Simulation summary

Compound, Symmetry, System, Theory, Remark, Result
quartz (SiO2), P3_221, "Li interstitial, charge 0, spin 1/2, about C1 symmetry, nucleus: O with 2 Si at 1.60 to 1.76 Å and 1 Li at 1.82 Å, 1.76 Å from the atom with the most spin", DD-PBE0 on HSE06 geometries, this charge is never the stable one; its structure isn't quite that of the measured centre, "isotropic ¹⁷O hyperfine constant A_iso -177 MHz; axial component of the ¹⁷O hyperfine tensor, (A∥ − A_iso)/2 -14.6 MHz; ¹⁷O NQCC -4.57 MHz; ∫(ρ↑ − ρ↓) dV over the atom's Voronoi cell 0.124 electrons"
monoclinic ZrO2, P2_1/c, "Al replacing Zr, charge +1, spin 1, about C1 symmetry, nucleus: O with 1 Al at 2.00 Å and 3 Zr at 2.13 to 2.36 Å, 2.89 Å from the atom with the most spin", HSE06, "a lower, rearranged state exists", "isotropic ¹⁷O hyperfine constant A_iso -3.24 MHz; axial component of the ¹⁷O hyperfine tensor, (A∥ − A_iso)/2 -3.10 MHz; ¹⁷O NQCC -1.34 MHz; EFG asymmetry parameter η 0.81; ∫(ρ↑ − ρ↓) dV over the atom's Voronoi cell 0.043 electrons; atomic s spin population ρs (PAW sphere) 0.001 electrons"
rutile GeO2, P4_2/mnm, "N replacing O, charge 0, spin 1/2, about C2v symmetry, nucleus: O with 3 Ge at 1.86 to 1.91 Å, 2.89 Å from the atom with the most spin, mean of 2 alike", PBEsol on HSE06 geometries, -, "isotropic ¹⁷O hyperfine constant A_iso 2.26 MHz; axial component of the ¹⁷O hyperfine tensor, (A∥ − A_iso)/2 0.28 MHz; ¹⁷O NQCC 7.60 MHz; ∫(ρ↑ − ρ↓) dV over the atom's Voronoi cell -0.003 electrons"
monoclinic HfO2, -, "defect pair of a native O interstitial and a native O interstitial, charge -1, spin 1/2, about C1 symmetry, nucleus: O with 3 Hf at 2.03 to 2.11 Å and 1 O at 2.27 Å, 2.27 Å from the atom with the most spin", HSE06, this charge is never the stable one, "isotropic ¹⁷O hyperfine constant A_iso -2.67 MHz; axial component of the ¹⁷O hyperfine tensor, (A∥ − A_iso)/2 -4.38 MHz; ¹⁷O NQCC 2.22 MHz; EFG asymmetry parameter η 0.52; ∫(ρ↑ − ρ↓) dV over the atom's Voronoi cell 0.022 electrons; atomic s spin population ρs (PAW sphere) 0.001 electrons"
zircon-type HfSiO4, -, "Si on the Hf site, charge -1, spin 1/2, about C1 symmetry, nucleus: O with 2 Si at 1.67 to 1.78 Å and 1 Hf at 2.22 Å, 1.78 Å from the atom with the most spin", r2SCAN on HSE06 geometries, in a test radical the isotropic part was over 25% off the all-electron value, "isotropic ¹⁷O hyperfine constant A_iso -19.9 MHz; axial component of the ¹⁷O hyperfine tensor, (A∥ − A_iso)/2 -5.75 MHz"
alpha-Al2O3, -, "defect pair of Ge replacing Al and the Al vacancy, charge -1, spin 1/2, about C1 symmetry, nucleus: O with 3 Al at 1.87 to 1.99 Å, with the most spin", HSE06, -, "isotropic ¹⁷O hyperfine constant A_iso -53.4 MHz; axial component of the ¹⁷O hyperfine tensor, (A∥ − A_iso)/2 -124 MHz; ¹⁷O NQCC -13.1 MHz; EFG asymmetry parameter η 0.21; ∫(ρ↑ − ρ↓) dV over the atom's Voronoi cell 0.804 electrons; atomic s spin population ρs (PAW sphere) 0.013 electrons"
MgO, Fm-3m, "C on O's site, charge -1, spin 1/2, about D3d symmetry, nucleus: O with 6 Mg at 2.04 to 2.14 Å, 3.07 Å from the atom with the most spin, mean of 6 alike", PBEsol on HSE06 geometries, -, "isotropic ¹⁷O hyperfine constant A_iso 3.13 MHz; axial component of the ¹⁷O hyperfine tensor, (A∥ − A_iso)/2 0.08 MHz; ¹⁷O NQCC 0.85 MHz; ∫(ρ↑ − ρ↓) dV over the atom's Voronoi cell -0.002 electrons"
rutile (TiO2), -, "Ga replacing Ti, charge +1, spin 1, about Cs symmetry, nucleus: O with 2 Ti at 1.89 to 1.99 Å and 1 Ga at 1.97 Å, 2.77 Å from the atom with the most spin, mean of 2 alike", DD-PBE0 on HSE06 geometries, -, "isotropic ¹⁷O hyperfine constant A_iso -2.66 MHz; axial component of the ¹⁷O hyperfine tensor, (A∥ − A_iso)/2 1.76 MHz; ¹⁷O NQCC -2.86 MHz; ∫(ρ↑ − ρ↓) dV over the atom's Voronoi cell 0.037 electrons"
sinoite (Si2N2O), -, "oxygen–silicon divacancy, charge 0, spin 1, about C1 symmetry, nucleus: O with 2 Si at 1.61 to 1.64 Å, 5.21 Å from the atom with the most spin", PBEsol on HSE06 geometries, the ground state is unsure, "isotropic ¹⁷O hyperfine constant A_iso -1.67 MHz; axial component of the ¹⁷O hyperfine tensor, (A∥ − A_iso)/2 -1.12 MHz; ¹⁷O NQCC -5.02 MHz; ∫(ρ↑ − ρ↓) dV over the atom's Voronoi cell 0.012 electrons"
rutile SnO2, P4_2/mnm, "Al replacing Sn, charge 0, spin 1/2, about C2v symmetry, nucleus: O with 1 Al at 1.95 Å and 2 Sn at 2.06 to 2.07 Å, 2.74 Å from the atom with the most spin, mean of 4 alike", r2SCAN on HSE06 geometries, in a test radical the isotropic part was over 25% off the all-electron value, "isotropic ¹⁷O hyperfine constant A_iso -6.47 MHz; axial component of the ¹⁷O hyperfine tensor, (A∥ − A_iso)/2 -8.94 MHz"
InGaZnO4, P2/m, "defect pair of the Zn vacancy and the H interstitial, Ga and Zn ordered in rows, charge 0, spin 1/2, about C1 symmetry, nucleus: O with 1 Ga at 1.94 Å and 3 In at 2.21 to 2.23 Å, 2.67 Å from the atom with the most spin", r2SCAN on HSE06 geometries, this charge is never the stable one; in a test radical the isotropic part was over 25% off the all-electron value, "isotropic ¹⁷O hyperfine constant A_iso -5.95 MHz; axial component of the ¹⁷O hyperfine tensor, (A∥ − A_iso)/2 -8.32 MHz"
bixbyite In2O3, Ia-3, "N on O's site next to N on O's site, charge +3, spin 1/2, about C1 symmetry, nucleus: O with 4 In at 2.12 to 2.23 Å, 2.82 Å from the atom with the most spin", DD-PBE0 on HSE06 geometries, -, "isotropic ¹⁷O hyperfine constant A_iso -0.39 MHz; axial component of the ¹⁷O hyperfine tensor, (A∥ − A_iso)/2 -4.05 MHz; ¹⁷O NQCC -1.75 MHz; ∫(ρ↑ − ρ↓) dV over the atom's Voronoi cell 0.023 electrons"
A-type La2O3, -, "oxygen divacancy, charge -3, spin 3/2, on the O site with 4 La at a mean 2.39 Å and the O site with 4 La at a mean 2.39 Å, about C2h symmetry, nucleus: O with 4 La at 2.34 to 2.44 Å, 4.65 Å from the atom with the most spin, mean of 4 alike", DD-PBE0 on HSE06 geometries, the ground state is unsure, "isotropic ¹⁷O hyperfine constant A_iso -0.51 MHz; axial component of the ¹⁷O hyperfine tensor, (A∥ − A_iso)/2 -0.47 MHz; ∫(ρ↑ − ρ↓) dV over the atom's Voronoi cell 0.032 electrons"
β-Ga2O3, C2/m, "Ni replacing Ga, charge -1, spin 1, on the Ga site with 6 O at a mean 2.00 Å, about Cs symmetry, nucleus: O with 3 Ga at 1.84 to 2.03 Å and 1 Ni at 2.13 Å, 2.13 Å from the atom with the most spin, mean of 2 alike", PBEsol on HSE06 geometries, -, "isotropic ¹⁷O hyperfine constant A_iso -21.6 MHz; axial component of the ¹⁷O hyperfine tensor, (A∥ − A_iso)/2 -5.20 MHz; ¹⁷O NQCC -2.86 MHz; ∫(ρ↑ − ρ↓) dV over the atom's Voronoi cell 0.056 electrons"
tetragonal SrTiO3, -, "Ti vacancy, charge -3, spin 1/2, about C1 symmetry, nucleus: O with 2 Ti at 1.97 to 2.07 Å and 3 Sr at 2.70 to 2.80 Å, 2.33 Å from the atom with the most spin", PBEsol on HSE06 geometries, this charge is never the stable one; some of the distortion may be the host's own, "isotropic ¹⁷O hyperfine constant A_iso -32.8 MHz; axial component of the ¹⁷O hyperfine tensor, (A∥ − A_iso)/2 -47.8 MHz; ¹⁷O NQCC -4.65 MHz; ∫(ρ↑ − ρ↓) dV over the atom's Voronoi cell 0.312 electrons"
wurtzite ZnO, P6_3mc, "Au replacing Zn, charge 0, spin 1/2, about Cs symmetry, nucleus: O with 4 Zn at 1.98 to 2.00 Å, 3.02 Å from the atom with the most spin", HSE06, -, "isotropic ¹⁷O hyperfine constant A_iso -20.8 MHz; axial component of the ¹⁷O hyperfine tensor, (A∥ − A_iso)/2 -5.29 MHz; ¹⁷O NQCC 0.80 MHz; EFG asymmetry parameter η 0.24; ∫(ρ↑ − ρ↓) dV over the atom's Voronoi cell 0.035 electrons; atomic s spin population ρs (PAW sphere) 0.003 electrons"